r²SCAN predicts that LuBi3O6 (P1) has a magnetic moment per atom of 0.0 μ_B/atom.
r²SCAN gives NiSb2 (Pnnm, orthorhombic) a magnetic moment per atom of 0.0 μ_B/atom.
r²SCAN gives CuAu-ordered InCuTe2 (P-4m2, tetragonal) a magnetic moment per atom of 0.0 μ_B/atom.
r²SCAN gives KSnBi (R3m) a magnetic moment per atom of 0.0 μ_B/atom.
r²SCAN+D4 predicts that Pt3As2Se9 (P31m) has a magnetic moment per atom of 0.0 μ_B/atom.
r²SCAN+rVV10 gives BiLaOSe2 (R-3m, rhombohedral) a magnetic moment per atom of 0.0 μ_B/atom.
r²SCAN+U gives spinel Co3O4 a magnetic moment per atom of 0.0 μ_B/atom.
r²SCAN+U gives PtFeNaO4 (P2/m, monoclinic) a magnetic moment per atom of 0.0 μ_B/atom.
r²SCAN gives TiHfGe4 (F222, orthorhombic) a magnetic moment per atom of 0.0 μ_B/atom.
r²SCAN predicts that In16O17 (I-4m2, tetragonal) has a magnetic moment per atom of 0.0 μ_B/atom.
r²SCAN gives MoSI (F-43m, cubic) a magnetic moment per atom of 0.0 μ_B/atom.
r²SCAN gives Nb2Cr2C3 (C2/m) a magnetic moment per atom of 0.0 μ_B/atom.